Computed values

crystal; symmetry; system; functional; remark; result
(100) CdCu2SiS4 surface; I-42m; 13.5 Å thick film; PBEsol; -; electron affinity χ 5.03 eV
Hf2SnSe5Te; Cm; sheet, 2 layers; MS-PBEl; doubtful; E_vac − E_VBM 5.38 eV
Rh3W; P63/mmc; Ru_W, 1/6 substitution; r2SCAN; -; energy of substitution 1.43 eV
Sc6NiGa5; Cmmm; (010) surface, 13.9 Å film; LDA; doubtful: it includes the strain energy of another functional's geometry; surface energy 1.42 J m-2
(11-20) Al3GaP2As2 surface; P3m1; 3.9 Å thick film; LDA; doubtful: it includes the strain energy of another functional's geometry; surface energy 0.76 J m-2
Zr4PtAg; P4/mmm; -; WC; -; density of electronic states g(E) within roughly 0.4 eV on either side of the Fermi level 0.666 states/eV per atom
Ca5Ir3O12; P-62m; -; PBEsol; -; density of electronic states g(E) within roughly 0.4 eV on either side of the Fermi level 0.519 states/eV per atom
Cu3Sc2; I4/mmm; -; MACE-MPA-0 (machine-learned potential); -; "C44 52.23 GPa; Poisson's ratio (Hill) 0.292; isotropic aggregate V_P 5.103 km s⁻¹; transverse sound velocity v_t of the polycrystalline aggregate 2.765 km s⁻¹; Debye temperature Θ_D from the average sound velocity 363.9 K"